Compound  Space group  System  Method  Result
radium lanthanum palladium oxide (RaLa2PdO5)  P4/mbm  -  r2SCAN  electron mass (in the ab plane) 5.8 m_e; electron mass (along c) 18 m_e
lithium rhenium fluoride (LiReF6)  R-3  -  r2SCAN  mean spins with what they induce (Re) 2 μB
Ca-Ag compound CaAg8  I4/mmm  -  r2SCAN  reflectance (450 nm) 81 %; reflectance (550 nm) 83 %; reflectance (633 nm) 85 %; reflectance (650 nm) 85 %
C14H11Cl2N  P21  -  r2SCAN+rVV10  volume 10.3 Å³/atom
NbMnFeSn  F-43m  119Sn Mössbauer spectrum  r2SCAN  isomer shift against CaSnO3 or SnO2 (Sn) 1.22 mm/s; quadrupole splitting (Sn) -0.07 mm/s; field gradient Vzz (Sn) 0.82 ×10²¹ V/m²; field gradient's asymmetry (Sn) 0.00
rubidium lanthanum bismuth telluride (Rb2LaBiTe4)  P2/m  -  r2SCAN+rVV10  nearest neighbours (Bi–Te) 3.18 Å; nearest neighbours (La–Te) 3.23 Å; nearest neighbours (Rb–Te) 3.62 Å
lanthanum vanadium zinc nitride (La2VZnN)  P4/mmm  -  r2SCAN  volume 21.7 Å³/atom
Rb2LiAsS4  Fddd  -  r2SCAN+rVV10  electron mass (along c) 2.5 m_e; electron mass (along a) 2.6 m_e; electron mass (along b) 4.5 m_e